AgSn2P3 [Cmc21]; HSE06+D3; volume: 23.6 Å³/atom